compound & system & theory & remark & electron affinity χ [eV] \\
\hline
Bi$_2$Te$_2$S & ultrathin sheet & PBE+D3(BJ) & - & 4.39 \\
bismuth(III) telluride & ultrathin sheet & HSE06 hybrid DFT & - & 4.23 \\
cadmium(II) fluoride & ultrathin sheet, two layers, turned 180°, F over F & HSE06 hybrid DFT & - & 4.71 \\
Ga$_2$SeS & ultrathin sheet, two layers, parallel, S over Se & PBE+D3(BJ) & doubtful & 3.70 \\
tungsten disulphide & ultrathin sheet, two layers, turned 180°, S over W & HSE06 hybrid DFT & - & 3.73 \\
MoTe2 & sheet, two layers, turned 180°, Te over a hollow & DFT-LDA & - & 3.98 \\
BiAsSe$_2$Te & ultrathin sheet, two layers, parallel, Te over Bi & DFT-LDA & doubtful & 5.37 \\
InGaSeTe & ultrathin sheet, two layers, turned 180°, Te over Se & HSEsol & doubtful & 4.42 \\
tin(IV) sulfide & ultrathin sheet & PBE+D3(BJ) & - & 5.17 \\
WSeTe & ultrathin sheet & DFT-LDA & doubtful & 3.41 \\
Hf$_2$N$_2$IBr & ultrathin sheet, two layers, parallel, I over Br & r2SCAN+rVV10 & doubtful & 4.78 \\
InGaSe$_2$ & ultrathin sheet, two layers, turned 180°, Se over a hollow & PBE+D3 & doubtful & 4.35 \\
GeC & sheet, two layers, parallel, C over C & revTPSS & - & 3.15 \\
ScBiSe2Te & sheet, two layers, parallel, Te over Se & PBE+D3(BJ) & doubtful & 3.93 \\
AsSbSe2Te & sheet & PBEsol+D3(BJ) & doubtful & 4.73 \\
boron phosphide & ultrathin sheet, two layers, turned 180°, B over B & rev-vdW-DF2 & - & 4.91 \\
BiSbSeTe$_2$ & ultrathin sheet, two layers, parallel, Te over Bi & HSE06@PBE & doubtful & 4.84 \\
gallium(II) telluride & ultrathin sheet, two layers, turned 180°, Te over a hollow & HSEsol & - & 3.81 \\
Y2Te2Se & sheet, two layers, parallel, Te over Y & r2SCAN+D3(BJ)-ATM & - & 4.91 \\
SnZnTe2 & sheet, two layers, turned 180°, Te over a hollow & PBE+D3(BJ) & doubtful & 5.36 \\
BiSbTe$_3$ & ultrathin sheet & r2SCAN+D4 & doubtful & 4.12 \\
indium monosulfide & ultrathin sheet, two layers, parallel, S over S & r2SCAN meta-GGA & - & 4.46 \\
PtSSe & ultrathin sheet, two layers, turned 180°, Se over Se & rSCAN & doubtful & 5.38 \\
bismuth(III) sulfide & ultrathin sheet & PBEsol+D3(BJ) & - & 5.12 \\